DFT results

MoCl5 adsorbed on Mo(110) was studied in rev-vdW-DF2 (remark: this method missed its lab check on binding energies; some starts fell apart, so it may be short-lived), where its harmonic-oscillator adsorption free energy at 10 Pa, 200 °C equals -4.90 eV, its harmonic-oscillator adsorption free energy at 10 Pa, 300 °C equals -4.61 eV and its harmonic-oscillator adsorption free energy at 10 Pa, 400 °C equals -4.33 eV.